Calculated properties

OH-terminated m-ZrO2(-111) (4.5 bridging OH nm⁻²), C atom (bonded to 2 H, C and Si) of intact adsorbed Si(nPr)(OMe)3, areal coverage of 0.75 per square nanometer | r2SCAN on r2SCAN+rVV10 geometries (remark: a bond of the surface opens) | initial-state Bader charge of C (no core hole) -0.64 e | q_Bader(C) with the core hole (hole charge included) -1.33 e | increase in the adsorbate's Bader electron population with the core hole (an overestimate of the charge transfer) 0.14
α-cristobalite SiO2(101) with 4.9 F per nm², C atom (in CF2; bonded to 2 F, and to F and Si of the surface) of reacted CF2 (turned into CF3 (with F from the slab, on Si)), coverage 0.61 per nm² | r2SCAN ΔSCF on r2SCAN+rVV10 geometries (remark: its lab check passed, but had no case like this; other products may be lower) | EB(C 1s) (adsorbate-free surface E_vac = 0, calibrated to one experimental line) 297.59 eV
A-type lanthanum oxide, lanthanum-site cobalt, total magnetic moment 2 μB for q = -2 and 1 μB for q = -3 | DD-r2SCAN (remark: it has rearranged away from the named sites; a lower electronic state was found; such values missed their lab check) | relaxation energy in charge state -2, from the equilibrium geometry of charge state -3 1.14 eV | HR factor, q = -2, starting at the q = -3 geometry 38 | effective phonon energy ħΩ in charge state -2, along the -2/-3 configuration coordinate 25 meV | relaxation energy in charge state -3, from the equilibrium geometry of charge state -2 1.07 eV | HR factor, q = -3, starting at the q = -2 geometry 33 | effective phonon energy ħΩ in charge state -3, along the -2/-3 configuration coordinate 27 meV
In_Hf point defect close to the interface of amorphous HfO2 on amorphous In3GaZn2O8, 5.6 Å from interface 2 in a-HfO2, coordinated by 6 O | TASK (remark: one site in one model; shallow levels aren't counted) | stable charge state q at EF = EV (amorphous In3GaZn2O8) 1 e | stable defect charge for the Fermi level at the bottom of the conduction band of amorphous In3GaZn2O8 -1 e
reaction Al(C2H5)F* → Al(C2H5)* + F* on RuAl(110) | non-spin-polarized r2SCAN+rVV10//rev-vdW-DF2 in VASP (remark: the same calculation in rev-vdW-DF2 missed its lab check; these minima needn't be the lowest) | forward barrier height from the neighboring reactant-side minimum to the saddle point 0.341 eV | reverse Ea from the product-side minimum next to the TS 0.032 eV
4H-silicon carbide in P63mc, no. 186, defect pair of silicon-site vanadium and interstitial hydrogen, 4H polytype, charge +1, spin 1/2, on the quasi-cubic site of Si, about C1 symmetry, nucleus: C with 3 Si at 1.86 Å and 1 V at 1.98 Å, 1.98 Å from the atom with the most spin | r2SCAN on HSE06 geometries (remark: in a test radical the isotropic part was over 25% off the all-electron value) | ¹³C isotropic hyperfine parameter a_iso -6.57 MHz | ¹³C anisotropic hyperfine parameter b (A∥ = a + 2b) 4.06 MHz
hydrolytic cleavage of the silicon–oxygen bond of the SiO2 model compound Si(OSiH3)(OH)2-OSiH3 by H2O in an aqueous medium, extra explicit H2O: 4, medium: pure water, mechanism: associative | ωB97M-V/C-PCM//B3LYP-D4 (remark: this method missed its lab check; in ωB97M-V/SMD it lies below a neighboring minimum, so is no barrier from that side) | Gibbs energy ΔG of transition state 3 (hydrogen transfer step) with respect to infinitely separated reactants at 25 °C 80.2 kJ mol⁻¹
Si diffusion along the Σ11 (332)[1-10] symmetric tilt grain boundary in bcc Mo | PBEsol (remark: the same calculation in r2SCAN missed its lab check) | solute segregation energy from the preferred site in bulk molybdenum (negative for binding) -0.51 eV
bilayer of ZrSSe (Se-Zr-S from the bottom) on ZrSe2 in AbC BaC stacking, stacking written from the bottom layer up, anion sites capitalized, lattice mismatch fully accommodated by strain | rev-vdW-DF2 (remark: not checked against measurements) | valence band edge referenced to the upper vacuum level -5.718 eV | conduction band minimum relative to the top vacuum level -5.411 eV
B3 aluminum arsenide, defect pair of arsenic-site oxygen and aluminum-site silicon, q = 0 | r2SCAN | q_Bader(Al) averaged over 3 atoms 2.5 Å from the defect center 2.10 e | q_Bader(As) averaged over 3 atoms 3.4 Å from the defect center -1.74 e | q_Bader(As) averaged over 6 atoms 3.9 Å from the defect center -1.97 e | q_Bader(As) averaged over 3 atoms 4.6 Å from the defect center -1.99 e
Ti adatom on Ir(110) | PBEsol (remark: the same calculation in r2SCAN+rVV10 missed its lab check on metal adatoms) | adsorption energy referenced to the isolated gas-phase atom (negative if bound) -7.871 eV
initially bare NiSi(010), in the setting Pnma, whose b is the shortest axis, after adsorbing 28.3 F per nm², 1.13 nm² cell | r2SCAN+rVV10 (remark: a rebuilt layer, which a real surface needn't reach; the starting surface has a lower form) | ⟨q_Bader⟩ before modification, lifted surface Si bonded to 4 added F 0.29 e | final mean Bader charge on lifted surface Si with 4 bonds to added F 3.40 e
diamond cubic Si in Fd-3m, F on Si's site, charge +1, F relaxed off the site | PBEsol (partly with r2SCAN force constants) + T-matrix (remark: not checked against measurements; from a small supercell, whose images affect the defect strongly; rough, as an atom is too loosely held to be harmonic) | frequency of the lowest phonon-scattering resonance, sharp or broad, determined from scattering phase shifts 1.4 THz
AuAl2 in Fm-3m, B migration by the interstitial mechanism, at rest B takes a site of Au and pushes that atom out | PBEsol on rescaled r2SCAN geometries (remark: not checked against measurements; the lowest interstitial has a host atom off its site, which may take a high barrier to reach; the barrier differs much at the rougher settings that chose the path) | Em (3D diffusion, without ZPE) 0.59 eV | ZPE-corrected 3D migration barrier (ZPE from r2SCAN) 0.60 eV
o-Hf0.5Zr0.5O2(100)/a-SiO2 heterostructure, O vacancy with added H (charge +1; 0.4 Å into the orthorhombic Hf0.5Zr0.5O2 from the interface; nearest its centre are H at 0.0 Å, Hf at 2.0 Å and Zr at 2.0 Å) in a stack | PBEsol on HSE06 geometries (remark: atoms' shifts narrowly missed their lab check; one small model of the interface; the alloy is an ordered stand-in; includes a wider rearrangement of the stack) | change in initial-state Hf 4f binding energy caused by the defect at one atom 2.0 Å from its centre 0.16 eV | change in initial-state Zr 3d binding energy caused by the defect at one atom 2.0 Å from its centre 0.38 eV | change in initial-state O 1s binding energy caused by the defect at one atom 2.4 Å from its centre 0.33 eV | defect-induced initial-state O 1s binding-energy shift for one atom 2.5 Å from the defect center (lower-valued of 2 site types at that distance) 0.10 eV | mean initial-state O 1s core-electron binding energy shift (ΔCEBE) induced by the defect on 2 atoms lying 2.5 Å from its centre, the higher in value of 2 classes at that radius 0.33 eV | change in initial-state Si 2p binding energy caused by the defect at one atom 2.7 Å from its centre 0.45 eV
HF2⁻-induced splitting of Hf(OH)3-OHf(OH)3 (HfO2 model cluster) at its Hf–O bond under aqueous conditions, 3 extra explicit H2O, [etchant] = 1 M, incoming ligand coordinates to the metal first | LC-ωPBE-D3(BJ)/SMD//B3LYP-D4 (remark: this method missed its lab check; includes the metal's uptake of water; the metal may hold too few waters; forms with a further bridge, which can be much lower, were left out) | relative Gibbs energy of the pre-reactive complex (25 °C, separated reactants as zero) -84.1 kJ mol⁻¹ | Gibbs energy of activation for TS1 measured from the separated reactants (Hf-F formation and H transfer, 25 °C) -70.5 kJ mol⁻¹ | Gibbs free energy of the first intermediate (bond intact, new non-water ligand on the metal) relative to the separated reactants at 25 °C -141.4 kJ mol⁻¹ | Gibbs free energy of TS2 (Hf–F bond formation) relative to the separated reactants at 25 °C -103.6 kJ mol⁻¹ | Gibbs free energy of the second intermediate (bond intact, new non-water ligand on the metal) relative to the separated reactants at 25 °C -179.2 kJ mol⁻¹ | Gibbs energy ΔG of the Hf–O bond-breaking transition state TS3 at 25 °C referenced to infinitely separated reactants -116.5 kJ mol⁻¹
diffusion of the O interstitial or interstitialcy in bulk rock-salt TiN | PBEsol (remark: not checked against measurements) | activation energy for migration 0.84 eV
amorphous InGaZnO4, one N2 molecule, at one cell's bottleneck, in a ring of 4 Ga, 1 In, 1 Zn and 6 O atoms, centred 1.24 Å from the nearest atom of the undisturbed glass, closest contact N to O 2.04 Å | r2SCAN on r2SCAN+rVV10 geometries (remark: not checked against measurements; a learned potential made the glass; bonds of the glass change; a lower path may be missing) | permeation barrier (highest point on the lowest-barrier path through the glass, relative to the free gas) 4.65 eV | diffusion barrier (highest point on the lowest-barrier path through the glass, relative to the lowest-energy site) 2.77 eV
the reaction Rh(CH2CHCHCH2)(Cp)* → Rh(CH2CHCCH2)(Cp)* + H* on Rh(111) precovered with 7.6 CO per nm², 1.57 nm² cell | r2SCAN+rVV10//rev-vdW-DF2 (remark: the same calculation in rev-vdW-DF2 missed its lab check on clean surfaces' barriers; an adsorbate's ring lies on the surface, and has nearly left its metal; the slab's lower magnetic state isn't used) | energy barrier for the surface reaction from the adsorbed initial state 1.26 eV
wurtzite gallium nitride in P63mc, no. 186, defect pair of gallium-site aluminum and gallium-site zinc, total magnetic moment 1 μB for q = 0 and 0 μB for q = -1 | HSE06 (remark: such energies were too low in their lab check) | vertical transition energy for radiative electron capture, initial charge state 0 2.30 eV | vertical hole photoionization energy of the defect in charge state 0 0.91 eV
interstitial hydrogen in amorphous indium tin oxide (In:Sn = 5:1), averaged over sites | r2SCAN + transition-state theory (remark: a learned potential made the glass; not checked against measurements) | log10 proton-transfer rate constant (s⁻¹) at 100 °C, O–H···O → O···H–O, lowest-barrier hop, q = +1 5.8 | log10 proton-transfer rate constant (s⁻¹) at 250 °C, O–H···O → O···H–O, lowest-barrier hop, q = +1 7.8 | log10 proton-transfer rate constant (s⁻¹) at 400 °C, O–H···O → O···H–O, lowest-barrier hop, q = +1 8.9
corundum (alumina), aluminum-site ruthenium, charge 0, spin 1/2, about C3 symmetry, nucleus: Al with 6 O at 1.85 to 1.99 Å, 3.54 Å from the atom with the most spin, mean of 3 alike | DD-PBE0 on HSE06 geometries (remark: the isotropic part lacks core polarization) | ²⁷Al isotropic hyperfine coupling constant 2.70 MHz | b(²⁷Al) = (A∥ − A_iso)/2 0.67 MHz
outward hopping of F atoms at the CoSi(100) surface with Co/Si termination, least tightly bound of 4 adsorbed F per cell (5.1 per nm²), returning to its most stable surface site from its most stable site up to 2.15 Å below, with the others kept on the surface | r2SCAN+rVV10 on rescaled rev-vdW-DF2 geometries (remark: not checked against measurements; the slab may have a lower magnetic state; the saddle leads to a state with another adatom moved) | overall energy barrier without zero-point correction 0.08 eV
clean monoclinic HfO2(-111) surface, N atom (bonded to 2 C and Zr) of intact adsorbed ZrCp(NMe2)3, areal coverage of 0.76 per square nanometer | r2SCAN on r2SCAN+rVV10 geometries | initial-state Bader charge of N (no core hole) -1.25 e | q_Bader(N) with the core hole (hole charge included) -1.20 e | increase in the adsorbate's Bader electron population with the core hole (an overestimate of the charge transfer) 0.18